Computed values

| crystal | space group | method | Reuss bulk modulus KR at room temperature (r2SCAN) [GPa] | measured |
|---|---|---|---|---|
| hexagonal hafnium titanium boride (HfTi3B8) | P6/mmm, No. 191 | r2SCAN, Reuss's bound at 300 K | 246.7 | - |
| orthorhombic Mg-Pd compound MgPd2 | Pnma, No. 62 | r2SCAN, Reuss's bound at 300 K | 119.5 | - |
| Fe3NiP4 | Pm | r2SCAN, Reuss's bound at 300 K | 150.4 | - |
| cubic gadolinium yttrium oxide (Gd3YO6) | Ia-3, No. 206 | r2SCAN, Reuss's bound at 300 K | 138.4 | - |
| Fe6Ga | R-3m | r2SCAN, Reuss's bound at 300 K | 157.7 | - |
| cubic magnesium hafnium nitride (MgHf3N4) | Pm-3m, No. 221 | r2SCAN, Reuss's bound at 300 K | 250.0 | - |
| orthorhombic barium yttrium oxide | Pnma, No. 62 | r2SCAN, Reuss's bound at 300 K | 118.8 | - |
| tetragonal Ga2GeS | I-42d, No. 122 | r2SCAN, Reuss's bound at 300 K | 62.2 | - |
| hexagonal scandium tantalum nitride (ScTaN2) | P63/mmc, No. 194 | r2SCAN, Reuss's bound at 300 K | 282.8 | - |
| triclinic Rb2Li2GeO4 | P-1, No. 2 | r2SCAN, Reuss's bound at 300 K | 40.1 | - |
| trigonal hafnium zirconium nitride (Hf3Zr5N8) | P-3m1, No. 164 | r2SCAN, Reuss's bound at 300 K | 252.7 | - |
| tetragonal calcium copper oxide (CaCu2O4) | I41/a, No. 88 | r2SCAN, Reuss's bound at 300 K | 119.2 | - |
| wurtzite-stannite Cu2MgSiSe4 | - | r2SCAN, Reuss's bound at 300 K | 62.4 | - |
| ferroelectric orthorhombic zirconia | - | r2SCAN, Reuss's bound at 300 K | 194.6 | ZrO2 (phase not stated): bulk modulus 212 GPa |
| tetragonal diplatinum silicide | - | r2SCAN, Reuss's bound at 300 K | 216.4 | - |
| zincblende beryllium selenide | - | r2SCAN, Reuss's bound at 300 K | 76.7 | bulk modulus 92.2 GPa |
| Ti4GaC3 MAX phase | - | r2SCAN, Reuss's bound at 300 K | 178.4 | - |
| Co20Al3B6 | Fm-3m | r2SCAN, Reuss's bound at 300 K | 212.5 | - |
| tetragonal strontium beryllium nitride (SrBe2N2) | I4/mcm, No. 140 | r2SCAN, Reuss's bound at 300 K | 92.8 | - |
| TbNi6Ge4 | P-6m2 | r2SCAN, Reuss's bound at 300 K | 155.9 | - |
| monticellite (calcium magnesium orthosilicate) | - | r2SCAN, Reuss's bound at 300 K | 104.0 | bulk modulus 113 GPa (monticellite, 300 K) |
| cubic Fe-Co compound Fe5Co24 | I-43m, No. 217 | r2SCAN, Reuss's bound at 300 K | 203.3 | - |
| cubic Zr-Nb-Fe compound ZrNbFe4 | F-43m, No. 216 | r2SCAN, Reuss's bound at 300 K | 145.7 | - |
| rhombohedral Y-Ag-Zn compound Y2AgZn16 | R3m, No. 160 | r2SCAN, Reuss's bound at 300 K | 88.4 | - |
| chalcopyrite copper gallium telluride | - | r2SCAN, Reuss's bound at 300 K | 52.3 | bulk modulus 44 GPa (chalcopyrite) |
| Mo4GaAlC2 | P-6m2 | r2SCAN, Reuss's bound at 300 K | 194.0 | - |
| Nd3Te4 | I4/mmm | r2SCAN, Reuss's bound at 300 K | 46.2 | - |
| SrYScTe4 | Pnma | r2SCAN, Reuss's bound at 300 K | 43.1 | - |
| ThCu2Si2 | I4/mmm | r2SCAN, Reuss's bound at 300 K | 131.2 | - |
| MnP-type PdSi | Pnma | r2SCAN, Reuss's bound at 300 K | 153.8 | - |
| hexagonal zinc titanium nitride (ZnTi4N3) | P63/mmc, No. 194 | r2SCAN, Reuss's bound at 300 K | 189.8 | - |
| orthorhombic yttrium nickel silicide (YNiSi3) | Cmmm, No. 65 | r2SCAN, Reuss's bound at 300 K | 121.0 | - |